DFT results

Ar-doped Σ7 (321)[-111] symmetric tilt grain boundary in bcc Mo, solute swapped for a Mo atom 1.7 Å from the plane of the boundary, one per 0.93 nm² of boundary area by DFT (r2SCAN) (remark: this method missed its lab check) -> solute binding energy relative to a substitutional site in bulk Mo, negative if bound -1.74 eV
Hf at the coincidence boundary between Mo (110) and Ru (0001), 1 solute per 1.05 nm², 15:16 surface unit cell match, twist angle 24.7°, Ru strain 3% and 0.9% by DFT (r2SCAN) (remark: not checked against measurements; an idealized interface, with no sites tried inside the Ru) -> solute binding energy at the most stable site relative to a substitutional site in bulk Mo, negative if bound -0.38 eV